[r2SCAN+rVV10] Pca2_1 HfO2 (011) slab in vacuum (8 cation layers), polar axis c, with 3 × (O added as a peroxide) on each face per 37 Å² cell (remark: not checked against measurements; includes the effect of the field from its faces' net charge; rough, as the bare film leaves this phase): adsorption energy per O atom as peroxide, relative to the bare film and O2 (negative if favorable) = 0.653 eV
[optB88-vdW//rev-vdW-DF2] decomposition of surface-bound Al(C2H5)3F to surface-bound Al(C2H5)2F and C2H5 on aluminum-terminated Al3Ti(110) (remark: this method puts whole depositions too far uphill): reaction energy relative to isolated adsorbed species, without coadsorbate interactions = -0.11 eV
[r²SCAN] amorphous InGaZnO4 (cooled at 270 K/ps), Ga atom (bonded to 4 O; 1.70 Å from the defect) at an O vacancy (charge +2; the missing O was bonded to 1 In, 1 Ga and 1 Zn; nearest metals Ga at 1.7 Å, Zn at 2.4 Å, In at 2.9 Å, Zn at 3.1 Å and In at 3.6 Å) (remark: such values missed their lab check; a learned potential made the glass; the structure isn't a minimum in HSE06): ⁷¹Ga quadrupole coupling C_Q (eQV_zz/h) = 19.3 MHz, quadrupolar asymmetry = 0.29
[harmonic transition-state theory on rev-vdW-DF2] cyclo[C(CHCH)CCHCHCHCH]* → cyclo[C(CHCH)CCCHCHCH]* + H* on Mo(321) (remark: this method missed its lab check on barriers): log10 k_fwd (s⁻¹) at 200 °C = 12.4, log10 k_fwd (s⁻¹) at 300 °C = 12.6, log10 k_fwd (s⁻¹) at 400 °C = 12.7, log10 of the backward rate constant in site⁻¹ s⁻¹ at 300 °C and unit coverages = 3.3
[scalar-relativistic r2SCAN] an isolated pair of neutral Cu and Ru atoms, lowest electronic state found, classical scattering by the repulsive part of the potential, Cu striking Ru at rest, by laboratory energy (remark: not checked against measurements): stopping cross section due to elastic nuclear collisions at 163 eV = 302 eV Å², stopping cross section due to elastic nuclear collisions at 489 eV = 576 eV Å², stopping cross section due to elastic nuclear collisions at 1629 eV = 1080 eV Å², stopping cross section due to elastic nuclear collisions at 4886 eV = 1770 eV Å²
[RPBE//rev-vdW-DF2] an adlayer of CH3CH(CH2)CH3 on Al/Ir-terminated IrAl(110), 1.02 nm² cell (remark: not checked against measurements; the surface itself rearranges; a forced packing, past saturation): mean formation energy per adsorbate at 6.8 per nm², against CH4(g) and H2(g) = 5.55 eV
[transition-state theory on RPBE//r2SCAN+rVV10] clean (111)B surface of GaAs with 2×2 reconstruction, reaction AsH3(g) → AsH2* + H* (dissociative adsorption) at two atoms of one trimer (bare As and bare As), 1.66 nm² cell (remark: r2SCAN+rVV10 missed its lab check on barriers): common logarithm of the barrier-crossing frequency per free site, in s⁻¹, from the gas at 1 Torr and 400 °C = -13.4, common logarithm of the barrier-crossing frequency per free site, in s⁻¹, from the gas at 1 Torr and 550 °C = -10.3, common logarithm of the barrier-crossing frequency per free site, in s⁻¹, from the gas at 1 Torr and 700 °C = -8.2
[r²SCAN] ordered Hf0.5Zr0.5O2 in Pc, Mg atom occupying a Hf lattice site next to an interstitial H atom, an ordered alloy, in its lowest form at each charge (remark: the pair may not be bound; not checked against measurements): (-1/-3) CTL above the VBM = 3.61 eV, pressure coefficient of the (-1/-3) transition level relative to the valence band maximum = 14 meV/GPa, pressure coefficient of EC − ε(-1/-3) = -1 meV/GPa
[RPBE on rescaled r2SCAN geometries] NiSi2 in Fm-3m, free-standing 1.66 nm diameter [100] nanowire, 90 atoms per repeat, as Ni30Si60: density of states at the Fermi level = 0.416 states/(eV atom)
[r2SCAN+rVV10 with PBEsol's Born charges and ε∞] rutile-type TiO2 with 2 substitutional Dy on the Ti sublattice and 1 vacancy on the O sublattice per 8-formula-unit cell, lowest arrangement found, stress-free, space group Imm2, the ideal rutile cell's axes a ≤ b, single domain at 0 K and fixed strain (remark: this method missed its lab check; undoped rutile TiO2 comes out much too soft): minimum principal static relative permittivity = 13.9, intermediate principal value of the static permittivity tensor = 45.2, largest principal component of the total (electronic + ionic) static dielectric tensor = 46.6
[PBEsol + Boltzmann transport with a constant relaxation time] Lu7Te (lutetium telluride) in Cmcm, r2SCAN structure, axes a < b < c (remark: the same calculation in r2SCAN missed its lab check on Hall coefficients for a constant mean free path; a lower, magnetic state may exist; so anisotropic that a polycrystal's value can lie far from the mean): initial slope dρ_H/dB of the ordinary Hall resistivity for B ∥ a at 295 K (negative if electron-like) = -27.2 ×10⁻¹⁰ m³/C, ordinary low-field Hall coefficient RH for B ∥ b at 295 K (negative for electrons) = -0.126 ×10⁻¹⁰ m³/C, ordinary part of the weak-field Hall coefficient at 295 K for H//c (RH < 0 if electron-like) = -5.02 ×10⁻¹⁰ m³/C, orientation-averaged normal Hall coefficient at 295 K (low field, negative for n-type conduction) = -10.8 ×10⁻¹⁰ m³/C
[r2SCAN with semicore states] amorphous In-Ga-Zn oxide (In:Ga:Zn = 10:1:1), O atom (bonded to 2 In and 1 Ga at 1.88 to 2.08 Å), defect-free, quenched sample 2 (remark: such values missed their lab check; a learned potential made the glass): C_Q(¹⁷O) = 2.31 MHz
[PBE0-D3(BJ)//ωB97X-D3(BJ)] gas-phase dissociative ionization e⁻ + Se(NMe2)(OH) → Se(NMe2) + OH⁺ + 2 e⁻ (remark: not checked against measurements): thermochemical threshold at 0 K = 15.44 eV
[r2SCAN ΔSCF] wurtzite ZnO in P63mc, Ag on Zn's site next to S on O's site, charge -1, atom: S with 3 Zn at 2.22 to 2.23 Å and 1 Ag at 2.45 Å, part of the defect (remark: such values missed their lab check, which had only other elements): S 2p core-level shift with respect to S_O in the 0 charge state = -0.69 eV, initial-state component of the S 2p XPS chemical shift, referenced to sulfur substituting for oxygen in the 0 charge state = -0.58 eV, S 2p XPS shift due to final-state effects (referenced to sulfur substituting for oxygen in the 0 charge state) = -0.11 eV
[harmonic transition-state theory on r2SCAN+rVV10//rev-vdW-DF2] elementary step CH3NH* + * → CH2NH* + H* on RuAl(100) with Al termination (remark: the same calculation in rev-vdW-DF2 missed its lab check on barriers): log10 k_fwd (s⁻¹) at 200 °C = -1.0, log10 k_fwd (s⁻¹) at 300 °C = 1.4, log10 k_fwd (s⁻¹) at 400 °C = 3.2, log10 of the backward rate constant in site⁻¹ s⁻¹ at 300 °C and unit coverages = 8.2
[CCSD(T)//ωB97X-D3(BJ)] gas-phase dissociative electron attachment e⁻ + phenol → OPh⁻ + H (remark: not checked against measurements): thermochemical threshold at 0 K = 1.45 eV
[CCSD(T)//ωB97X-D3(BJ)] gas-phase ion-pair formation e⁻ + InH2(NEt2) → InH(NEt2)⁺ + H⁻ + e⁻ (remark: not checked against measurements): thermochemical threshold at 0 K = 8.34 eV
[a collision-limit estimate on r2SCAN-D4//PBE0-D3(BJ)] gas-phase reaction GaEt3(thf) → GaEt3 + THF, thf: tetrahydrofuran (remark: not checked against measurements; at the collision or kT/h limit): log₁₀ of the upper-bound high-pressure-limit rate coefficient in s⁻¹ at 300 °C = 13.1
[B2GP-PLYP-D3(BJ)//ωB97X-D3(BJ)] the gas-phase dissociation GeH2(NH2) → GeH(NH2) + H (remark: not checked against measurements): bond dissociation energy (BDE) at 0 K = 1.65 eV
[a mean-field microkinetic model on RPBE//rev-vdW-DF2 (worse than guessing on published processes)] TiSi2 deposition by thermal ALD on (111)-oriented, silicon-terminated C54 TiSi2 exposed to TiBr4 and then SiH3N(CH3)2 in each cycle, doses: 10 Pa for 2 s then 100 Pa for 10 s, with 5 s purges (remark: this model missed its lab check; some by-products' volatility is assumed; saturation is unsure, as dense layers rebuild the surface; no growth of TiSi2; that may be false, as this functional puts deposition too far uphill): net Si loading per cycle at T = 200 °C = 0.00 atoms/nm², net Ti loading per cycle at T = 200 °C = 0.00 atoms/nm², net Si loading per cycle at T = 300 °C = 0.00 atoms/nm², net Ti loading per cycle at T = 300 °C = 0.00 atoms/nm², net Si loading per cycle at T = 400 °C = 0.00 atoms/nm², net Ti loading per cycle at T = 400 °C = 0.00 atoms/nm²
[DD-PBE0 on HSE06 geometries] c-Si, substitutional Ga impurity next to an interstitial Fe atom, charge +1, spin 2, about Cs symmetry, nucleus: Si with 3 Si at 2.35 to 2.40 Å, 1 Ga at 2.49 Å and 1 Fe at 2.62 Å, 2.62 Å from the atom with the most spin, mean of 2 alike: Voronoi spin population of the atom = 0.093 electrons
[PBEsol at r2SCAN's lattice] 4H-SiC, F atom occupying a C lattice site next to a Ti atom occupying a Si lattice site, 4H polytype, charge +3, C1 symmetry: shortest F–Si bond length at the defect = 2.000 Å
[harmonic transition-state theory on RPBE//rev-vdW-DF2] loss of one H atom from adsorbed Ti(NH3)Br3 to the N/Ti-terminated TiN(100) surface, leaving Ti(NH2)Br3* and H*: log10 k_fwd (s⁻¹) at 200 °C = 7.0, log10 k_fwd (s⁻¹) at 300 °C = 7.9, log10 k_fwd (s⁻¹) at 400 °C = 8.5, log10 of the backward rate constant in site⁻¹ s⁻¹ at 300 °C and unit coverages = 2.7
[DD-PBE0 on HSE06 geometries] beta-Si3N4 in P63/m, C on N's site next to C on N's site, charge -1, spin 1/2, on the N site with 3 Si at a mean 1.73 Å and the N site with 3 Si at a mean 1.73 Å, about C3h symmetry, nucleus: Si with 4 N at 1.73 to 1.74 Å, 4.35 Å from the atom with the most spin, mean of 6 alike (remark: this charge is never the stable one; the isotropic part lacks core polarization): isotropic HFCC of ²⁹Si = -1.09 MHz, ²⁹Si dipolar hyperfine coupling T (A∥ = a_iso + 2T) = -0.17 MHz